When EuIr4In2Ge4 (space group I-42m) is calculated with r²SCAN, the shear elastic modulus is 82 GPa and the Young modulus is 208 GPa. We ran r²SCAN on YNi2B3 (space group I4/mmm) and found that its shear elastic modulus is 51 GPa and its Young modulus is 139 GPa.